The (11-20) surface of TiTa6Nb2 (space group No. 164) (9.2 Å slab) was studied in mBEEF (remark: doubtful), where its DOS within ~0.2 eV of E_F equals 1.446 states/eV per atom.

The (10-11) surface of Pd3S2 (space group No. 155) (17.5 Å slab) was studied in GGA-PBEsol, where its calculated band gap equals 0.00 eV.

Within GGA-PBEsol, the (110) surface of Mg3La4Ge (space group No. 123) (13.9 Å slab) is found to have a workfunction of 3.34 eV.

The (100) surface of HfAg3 (space group No. 129) (6.4 Å slab) was studied in r²SCAN, where its γ_surf equals 1.45 J/m2.

Within GGA-PBEsol, Cl_F in CsHF (space group No. 12) (1 of 8 replaced) is found to have a calculated widest gap in the density of states around E_F of 4.837 eV and a calculated energy gap between occupied and unoccupied states of 4.837 eV.

Within AM05, the (110) surface of Ta5Fe (space group No. 123) (9.0 Å slab) (remark: doubtful: it includes the strain energy of another functional's geometry) is found to have a γ_surf of 2.90 J/m2.

The (0001) surface of CaMg3Cu3 (space group No. 176) (4.2 Å slab) was studied in HSE03, where its calculated band gap equals 0.00 eV.

SbTaO4 (space group No. 36) was studied in r²SCAN, where its mass per unit volume equals 7.344 g cm⁻³, its average nearest-neighbour interatomic distance equals 1.959 angstrom, its a-axis length equals 3.929 angstrom, its b lattice parameter equals 14.72 angstrom, its c equals 5.735 angstrom and its average distance d_avg from Ta to the 2 nearest atoms equals 1.904 angstrom. Measurements on SbTaO4 (stibiotantalite, Pna21) find a density of 7.583 g/cm³ (synthetic, calculated from X-ray cell).

Within r²SCAN, neutral O_i in Cs4SrSn3Se9 (space group No. 146) (34-atom cell, chemical potentials of the pure elements) is found to have an E_f of -0.45 eV.

Ti3AgS6 (space group No. 163) was studied in GGA-PBEsol, where its DOS within ~0.4 eV of E_F equals 0.410 states/eV per atom.

A neutral Ti-on-V antisite in Ti2VO6 (space group P42/mnm) (36-atom cell) was studied in vdW-DF2, where its net spin magnetisation per cell equals 3 μ_B and its maximum site-projected spin moment equals 0.874 μ_B.

V substituting for Ti (site 2 of 2) in Zr2Ti4CrN7 (space group I4/mmm) (12.5% V) was studied in HSE (remark: not the ground state), where its net spin magnetisation per cell equals 6.309 μ_B and its maximum site-projected spin moment equals 2.573 μ_B.